crystal & functional & shortest C-Ru distance (adsorbate C, surface Ru) [angstrom] & shortest O-Ru distance (adsorbate O, surface Ru) [angstrom] & internal C-C bond length of the adsorbate [angstrom] & internal C-H bond length of the adsorbate [angstrom] & internal C-O bond length of the adsorbate [angstrom] & internal O-H bond length of the adsorbate [angstrom] \\
\hline
CCH2OH adsorbed on Ru(0001) & rev-vdW-DF2 & 1.99 & 2.39 & 1.50 & 1.10 & 1.47 & 0.98 \\